DFT results

r²SCAN+rVV10 gives SiMe3Cl adsorbed on Pt(111), with a quarter layer of O in fcc hollows (2×2) (undissociated, 0.94 molecules/nm²) (remark: at best metastable, as a reacted form is lower in r2SCAN+rVV10) a net atoms-in-molecules (Bader) charge on the adsorbate of 0.13 e and a work function change upon adsorption of -1.16 eV.